Computed values

## MgCdS2 (space group P3m1, #156), P(S) (next to 3 Cd and 1 Mg), 1 in 18
r²SCAN results
total magnetization of the cell: 1 μ_B
largest local magnetic moment (spin contribution): 0.299 μ_B

## rhombohedral aluminum carbide, V(Al) (q = 0) (site 2 of 2), 28-atom cell
PBEsol results
remark: doubtful
total magnetization of the cell: 0.302 μ_B
largest local magnetic moment (spin contribution): 0.059 μ_B

## Al2PAs (space group R3m, #160), V(Al) (q = 0) (next to 4 P), 32-atom cell
PBE results
remark: doubtful: the cell, or its vacuum, may be too small for this result
total magnetization of the cell: 0.998 μ_B
largest local magnetic moment (spin contribution): 0.182 μ_B

## T2-MgAl2C2 (space group P-3m1), neutral C-on-Al antisite, 30-atom cell
HSE06 results
remark: doubtful
total magnetization of the cell: 0.500 μ_B
largest local magnetic moment (spin contribution): 0.109 μ_B